formula & symmetry & system & theory & remark & result \\
\hline
FePtPdNi & P2/m, No. 10 & +4.5% axial strain along [100] at fixed cross-section & PBEsol & - & near-Fermi-level density of states (DOS, window half-width ≈ 0.2 eV) 1.120 states/eV per atom; average electron speed at the Fermi level 2.912 10⁵ m/s; spin polarization near E_F -63.92 %; maximum atom-resolved spin moment 2.996 μ_B; ΔE vs. the undeformed cell 26.51 meV/atom; σ (uniaxial, tension positive) 13.71 GPa \\
NiAuAg6In4 & Cm, No. 8 & under biaxial strain of -1% in the (010) plane & r2SCAN & - & near-Fermi-level density of states (DOS, window half-width ≈ 0.4 eV) 0.334 states/eV per atom; ΔE vs. the undeformed cell 1.547 meV/atom; avg. in-plane stress (+ = tension) -1.415 GPa \\
CsCeO2 & P4/mmm, No. 123 & - & LDA & - & average electron speed at the Fermi level 1.139 10⁵ m/s; maximum atom-resolved spin moment 0.225 μ_B \\
VMoZn6 & P4/mmm, No. 123 & under biaxial strain of +2.4% in the (100) plane & PW91 & - & calculated VBM–CBM gap 0.00 eV \\
FeTaO4 (iron(III) tantalate) & C2/m, No. 12 & - & PBEsol & - & magnetic moment per atom 0.83 μ_B/atom \\
Ba3SrSn2O8 & Amm2, No. 38 & - & PBEsol & - & average electron effective mass 0.38 m_e \\
SrCaRu2O6 & Imm2, No. 44 & - & r2SCAN & - & unit-cell edge length a 5.497 Å; cell length b 7.739 Å; c-axis length 5.575 Å; D_calc 5.963 g cm⁻³; average distance from each atom to its closest neighbor 2.064 Å \\
hcp Al & P63/mmc & - & vdW-DF & without LO-TO splitting & highest-frequency Γ mode without LO–TO splitting 280 1/cm \\